DFT results

DFT-r2SCAN run on ZnRh2Ga intermetallic (space group Fm-3m, No. 225) finished: wavenumber of the lowest-lying optical phonon at the Brillouin zone centre (negative if imaginary) = 190.7 cm-1